{"compound": "Ag3 Br5 Cs2", "space_group": "C2/m, No. 12", "method": "hybrid DFT (HSE06)", "calculated minimum direct band gap [eV]": 3.33, "calculated SOC-corrected band gap [eV]": 3.15}